{"formula": "glassy InGaZnO4", "case": "O vacancy holding two H (charge +1; as two H on metals; the missing O was bonded to 3 In and 1 Zn; nearest metals Zn at 1.7 Å, In at 2.3 Å, In at 2.3 Å, In at 2.5 Å and Zn at 3.0 Å)", "xc": "LAK on r2SCAN geometries", "remark": "not checked against measurements; a learned potential made the glass; the structure isn't a minimum in HSE06; this form is never the stable one in HSE06", "standard deviation of the whole ESR pattern from In, Ga and H hyperfine splittings [mT]": 19.1, "standard deviation of the whole ESR pattern from In, Ga and H hyperfine splittings (without the nucleus that adds most) [mT]": 15.2, "participation ratio of the spin (as a share of a cell of about 170 atoms)": 0.051}